Q: What does r²SCAN on r²SCAN+rVV10 geometries give for an N atom (bonded to 2 C and Zr, and to Al of the surface) of intact adsorbed ZrCp(NMe2)3 on pristine RuAl(110) (adsorbed at an areal density of 1.00/nm²)?
A: The Bader atomic charge q(N) in the electronic ground state is -1.41 e, the Bader charge on N in the core-hole state, including the charge of the hole is -1.28 e and the gain in QTAIM electron population of the adsorbate due to the core hole (exaggerates the charge transfer) is 0.59.

Q: What does r2SCAN give for Co-doped Σ7 (321)[-111] symmetric tilt grain boundary in fcc Rh (Rh-site substitution, d = 0.5 Å from the GB plane, GB area per solute 0.81 nm²) (remark: this method missed its lab check)?
A: The segregation energy relative to a substitutional site in bulk Rh (negative = favorable segregation) is -0.22 eV.

Q: What does a collision-limit estimate on ωB97M(2)//PBE0-D3(BJ) give for the gas-phase reaction CoCp(CO)(N2) → CoCp(N2) + CO (remark: not checked against measurements; far from the other functionals; a ground state's spin is unsure)?
A: The log₁₀ of the upper-bound high-pressure-limit rate coefficient in s⁻¹ at 200 °C is -10.8, the log₁₀ of the upper-bound high-pressure-limit rate coefficient in s⁻¹ at 300 °C is -5.7 and the log₁₀ of the upper-bound high-pressure-limit rate coefficient in s⁻¹ at 400 °C is -2.1.

Q: What does PBEsol on r²SCAN geometries give for Se substituting for Te at the (111) coherent twin boundary in zinc telluride (ZnTe) [F-43m] (rotational twin, charge state 0) (remark: not checked against measurements)?
A: The E_seg at the site nearest the fault plane, negative for binding is 0.005 eV and the E_seg at the most stable site near the fault, negative for binding is 0.001 eV.

Task: estimate the HSE06 on r²SCAN geometries result for an O atom (bonded to 4 Zn; 3.56 Å from the defect) at an O vacancy (charge 0; the missing O was bonded to 2 In and 2 Zn; nearest metals Zn at 1.7 Å, In at 1.8 Å, In at 2.1 Å, Zn at 2.9 Å and Zn at 3.5 Å) in amorphous oxide of In and Zn in the atomic ratio 1:2 (remark: such values missed their lab check; a learned potential made the glass; it may ionize in a larger cell).
Answer: NQCC C_Q for ¹⁷O -0.78 MHz

Q: What does r²SCAN+rVV10 give for the etch step (*Si)GeCl3 → *SiCl + GeCl2(g) (GeCl2 leaving; once the site has reacted with 2 HCl) on (100)-oriented Si0.5Ge0.5 with a 2×1 surface whose dimer atoms each carry one Cl (initial-state bond distances at the Ge site: 2.15, 2.16 and 2.16 Å to Cl, 2.45 Å to Si, with two of these bonds (2.16, 2.45 Å) breaking, surface cell of 1.22 nm²) (remark: not checked against measurements; includes the strain of a crowded layer; may include the relief of strain in an etched pit; one random arrangement of the alloy)?
A: The reaction energy (to the adsorbed products, before desorption) is -0.13 eV.

Task: estimate the PBEsol + Boltzmann transport with a constant relaxation time result for Li3Al2 [R-3m] (r2SCAN structure) (remark: the same calculation in r2SCAN missed its lab check on Hall coefficients for a constant mean free path).
Answer: low-field ordinary Hall constant at 295 K for a field applied along the a direction (positive if hole-like) 1.73 ×10⁻¹⁰ m³/C, ordinary weak-field Hall coefficient at 295 K with the field along the c axis (negative for electron-like carriers) 4.76 ×10⁻¹⁰ m³/C and low-field ordinary Hall constant at 295 K, averaged over field directions (positive if hole-like) 2.74 ×10⁻¹⁰ m³/C

Task: estimate the a mean-field microkinetic model on rev-vdW-DF2 (worse than guessing on published processes) result for thermal ALD of Al3Ti on Al-terminated Al3Ti(110) from TiCpCl3, then AlCl3, then H2 (doses: 10 Pa for 2 s then 100 Pa for 10 s then 100 Pa for 10 s, with 5 s purges) (remark: this model missed its lab check; the model has no sink for the precursor's carbon, so any that stays limits growth; etching, with solid TiC favoured; that may be false, as this functional puts deposition too far uphill).
Answer: net Al deposition per ALD cycle at 300 °C -0.85 atoms/nm² and net Ti deposition per ALD cycle at 300 °C -0.28 atoms/nm²

Q: What does HSE06 ΔSCF on r²SCAN geometries give for an O atom (neighbours Ga at 1.77 Å (which has 4 O), Zn at 2.03 Å (4 O), In at 2.14 Å (5 O)) in reduced-density amorphous InGaZnO4 (ρ = 4.75 g cm⁻³) (pristine, quenched model 3) (remark: not checked against measurements; a learned potential made the glass)?
A: The O 1s core-level binding energy shift relative to the O average in the defect-free film is -0.08 eV.

Task: estimate the RPBE//r²SCAN+rVV10 result for the reaction Ga* + 3 F* + SiH4(g) → Ga vacancy + GaHF2(g) + SiH3F(g) at a top Ga atom (originally bonded to 3 F and 2 O) on fluorinated β-Ga2O3(010) with 11.6 F/nm² (in-plane supercell area: 1.37 nm2) (remark: r2SCAN+rVV10 missed its lab check on which materials etch; the surface is metastable, as it has a lower form).
Answer: overall ΔE per removed atom 1.46 eV

Task: estimate the DD-r²SCAN result for an aluminum monovacancy complexed with yttrium incorporated on the aluminum sublattice in wurtzite aluminium nitride [P63mc] (μ_tot(q = -2) = 1 μB, μ_tot(q = -3) = 0 μB, q = -3 in a metastable atomic configuration).
Answer: (−3/−2) CTL above the VBM 3.46 eV and (−3/−2) CTL below the CBM 3.19 eV

Task: estimate the RPBE on rescaled r²SCAN geometries result for an unsupported (11-20) film with a thickness of 0.41 nm, made of osmium (Os) [P63/mmc] (3-monolayer film, J ∥ [1-100], 300 K) (remark: not checked against measurements; functionals differ widely on its moments).
Answer: conductance per unit width in the ballistic limit 5.36 G₀/nm, ballistic conductance per unit cross-sectional area 1.00 ×10¹⁵ S/m², ballistic conductance per unit area relative to bulk 0.896 and conductivity normalised by its bulk value at the same constant τ 0.386

Task: estimate the harmonic transition-state theory on optB88-vdW//rev-vdW-DF2 result for the reaction MoO2Br2* + SiH3* → MoO2Br* + SiH3Br* on Si-terminated Mo3Si(110) (remark: the same calculation in rev-vdW-DF2 missed its lab check on barriers; close to its periodic image, so may depend on the cell's size; a lower path, on which other bonds change too, may exist).
Answer: log10 of the site-normalized forward rate constant in s⁻¹ at unit coverages, 200 °C 3.5, log10 of the site-normalized forward rate constant in s⁻¹ at unit coverages, 300 °C 5.1, log10 of the site-normalized forward rate constant in s⁻¹ at unit coverages, 400 °C 6.2 and lg(k_rev/s⁻¹) at 300 °C, site-normalised, unit coverages 5.7

Task: estimate the ωB97X-D3(BJ) result for gaseous nacnac (name: the neutral radical of the N,N'-dimethyl-2,4-pentanediiminato ligand).
Answer: zero-point energy 5.184 eV

Q: What does PBEsol ΔSCF on r²SCAN geometries give for Hg on Zr's site in monoclinic ZrO2 [P21/c] (charge -2, atom: O with 2 Zr at 1.97 to 2.08 Å and 1 Hg at 2.22 Å, 2.2 Å from the defect) (remark: such values missed their lab check)?
A: The O 1s BE shift referenced to the same crystallographic site in the pristine host is -0.76 eV and the O 1s BE shift referenced to the mean over O sites in the pristine host is -0.98 eV.

Q: What does ωB97M-V//ωB97X-D3(BJ) give for the gas-phase dissociation AsH2(SiMe3)⁺ → AsH2⁺ + SiMe3 (remark: not checked against measurements)?
A: The 0 K dissociation energy is 4.18 eV.

Task: estimate the r2SCAN result for an In atom (neighbours O at 2.08, 2.11, 2.13, 2.21 and 2.22 Å; H at 2.08 Å; nearest metal Zn at 3.09 Å; 2.08 Å from the defect) at interstitial H (charge 0; as H on metal; nearest metals Zn at 1.9 Å, In at 2.1 Å, In at 2.4 Å, Zn at 2.8 Å and In at 3.3 Å) in amorphous InGaZnO_x (In/Ga/Zn molar ratio 3/1/2) (remark: a learned potential made the glass; the structure isn't a minimum in HSE06; this method's Ga and In couplings were 30 to 70% too small in two measured radicals; the isotropic part lacks core polarization; this form is never the stable one in HSE06).
Answer: Fermi contact term for ¹¹⁵In -240 MHz, smallest-magnitude eigenvalue of the In-115 hyperfine matrix -227 MHz, principal ¹¹⁵In hyperfine coupling constant of intermediate magnitude -244 MHz and A_max(¹¹⁵In) (hyperfine principal value of largest magnitude) -249 MHz

Task: estimate the ωB97M-V/SMD//B3LYP-D4 result for the first transition state in the aqueous cleavage of the Si-O bond of Si(OSiH3)(OH)2-OSiH3 (a cluster model of SiO2) by H2SO4 (3 further explicit waters, etchant at 1 mol/L, its parts already together, associative path; at this point: Si-O forms and 2 H transfers).
Answer: Wiberg bond order between the central Si and the leaving O 0.53, intrinsic atomic orbital (IAO) charge on the Si center 1.86 e, IAO partial charge of the leaving oxygen atom -0.97 e and Wiberg bond index of the forming Si–O bond 0.35

Task: estimate the HSE06 on r²SCAN geometries result for a Ga atom (bonded to 4 O and 1 H; to 4 O without the defect; 1.84 Å from the defect) at interstitial H (charge -1; as H on metal; nearest metals In at 1.8 Å, Ga at 1.8 Å, In at 3.1 Å, Ga at 3.1 Å and In at 3.4 Å) in amorphous In-Ga-Zn oxide (In:Ga:Zn = 3:1:1) (remark: such values missed their lab check; a learned potential made the glass; usually not the lowest form at this charge).
Answer: NQCC C_Q for Ga-71 -11.6 MHz

Q: What does B2GP-PLYP-D3(BJ)//ωB97X-D3(BJ) give for gaseous SiF3(NEt2) (name: (diethylamino)trifluorosilane) (remark: not checked against measurements; the ion is at best metastable)?
A: The vertical detachment energy of the anion is 1.64 eV.

Task: estimate the HSE06 result for hydrogen interstitial close to the amorphous Al2O3/amorphous InGaZnO4 interface (host a-Al2O3, depth from interface 2: 0.1 Å, bonded neighbors: 1 O at q = +1, 1 Ga at q = -1) (remark: one site in one model; the H stays a proton, with its electrons on the stack's own atoms; its depth differs with its charge; this method missed its lab check).
Answer: Hubbard U of the defect level, U_eff, with q = 0 as the middle charge state -2.47 eV

Task: estimate the rev-vdW-DF2 with HSE06 band edges result for zirconium incorporated on the titanium sublattice in rutile titanium(IV) oxide (μi = μi(pure element) for every species) (remark: not checked against measurements).
Answer: energy of defect formation with the Fermi level at the gap centre -0.63 eV and favored charge state for the Fermi level at the gap center 0.00 e

Task: estimate the r²SCAN+rVV10 result for Hf0.5Zr0.5O2:Ba (3.12 cat%) in the monoclinic P21/c phase with compensating V_O on 1.56% of sites (film constrained in plane to the (001) net of the polar phase, biaxially strained by +2%, own lowest-energy orientation, alloy modeled by one Zr16Hf15BaO63 SQS) (remark: not checked against measurements).
Answer: one third of the trace of the static dielectric tensor at fixed strain 18.8, static permittivity normal to the film at fixed strain, with its long axis in the film's plane and its twofold axis in the film's plane 20.9, mean optical dielectric constant 4.69, ε_min^S (static, smallest principal value) 15.9, intermediate principal value of the clamped static dielectric tensor 19.4 and maximum principal static dielectric constant, strain-clamped 21.0

Task: estimate the HSE06 on r²SCAN geometries result for an O atom (bonded to 2 Ga and 1 Zn; to 2 Ga without the defect; 3.32 Å from the defect) at an O vacancy (charge 0; the missing O was bonded to 1 In, 1 Ga and 1 Zn; nearest metals Zn at 1.5 Å, Ga at 1.6 Å, In at 2.5 Å, Ga at 3.1 Å and Ga at 3.1 Å) in amorphous In-Ga-Zn oxide (In:Ga:Zn = 1:3:2) (remark: such values missed their lab check; a learned potential made the glass).
Answer: NQCC C_Q for ¹⁷O 5.12 MHz

Q: What does DD-r²SCAN give for interstitial Zn in diamond-cubic Ge [Fd-3m] (net spin 1 μB at charge +1 and 0 μB at charge 0) (remark: such values missed their lab check)?
A: The Franck–Condon energy EFC in final charge state +1, from the ground-state geometry of initial charge state 0 is 0.01 eV, the electron–phonon coupling strength (Huang–Rhys factor) in charge state +1, from the geometry of charge state 0 is 0.55, the effective phonon frequency ħΩ for charge state +1 in the +1/0 configuration coordinate diagram is 20 meV, the Franck–Condon energy EFC in final charge state 0, from the ground-state geometry of initial charge state +1 is 0.01 eV, the electron–phonon coupling strength (Huang–Rhys factor) in charge state 0, from the geometry of charge state +1 is 0.54 and the effective phonon frequency ħΩ for charge state 0 in the +1/0 configuration coordinate diagram is 20 meV.

Task: estimate the r2SCAN result for Sn on Ga's site in zinc-blende GaP [F-43m].
Answer: N_unpaired (q = +1) 0.0 and N_unpaired (q = 0) 1

Q: What does r²SCAN+rVV10 on rescaled r²SCAN geometries give for oxygen trapped by the aluminum vacancy in copper dialuminide (CuAl2) [I4/mcm] (O coordinated by 3 Al, vacancy formation energy included, O from H2O releasing H2, removed Al referenced to elemental Al) (remark: not checked against measurements)?
A: The dissolution energy neglecting zero-point vibrations is -0.48 eV and the solution energy with zero-point vibrational energy (ZPVE) evaluated at the r2SCAN level is -0.70 eV.

Q: What does ωB97M-V//r²SCAN+rVV10 give for the reaction SrH* + F* → Sr vacancy + SrHF(g) at a top Sr atom (originally bonded to 7 F) on SrF2 surface with (111) orientation (in-plane supercell area: 1.29 nm2) (remark: not checked against measurements)?
A: The energy required for desorption of the etch product is 6.61 eV.

Q: What does r2SCAN give for the (100) boundary between ferroelectric domains with polarizations 180° apart in tetragonal PbTiO3 (ε11 = ε22 = +2%, P ∥ x3) (remark: the same calculation in r2SCAN+rVV10 missed its lab check)?
A: The δDW (2ξ of tanh profile) is 2.4 Å.

Q: What does CCSD(T)//ωB97X-D3(BJ) give for the gas-phase DI channel e⁻ + RhCl(OH) → 2e⁻ + Rh(OH)⁺ + Cl (remark: not checked against measurements; a ground state's spin is unsure)?
A: The thermochemical onset at 0 K is 11.90 eV.

Q: What does rev-vdW-DF2 give for the elementary step cyclo[CCH2CHCHCHCHCHCH]* → cyclo[CCH2CCHCHCHCHCH]* + H* over Si-terminated PtSi(011) (lattice parameters b < a < c) (remark: this method missed its lab check)?
A: The activation energy from the adsorbed reactant is 1.55 eV.

Task: estimate the r²SCAN+rVV10 result for polar orthorhombic (Pca21) Hf0.5Zr0.5O2 with Sr on 6.25% of the cation sites and compensating vacancies on 3.12% of the O sites ((001) growth plane, 0% biaxial strain, disorder represented by a single quasi-random Hf15Zr15Sr2O62 supercell).
Answer: effective coordination number of Sr 6.2, mean bond length of strontium atoms 2.453 Å, effective coordination number of Hf 6.6, mean bond length of hafnium atoms 2.126 Å, effective coordination number of Zr 6.4 and mean bond length of zirconium atoms 2.138 Å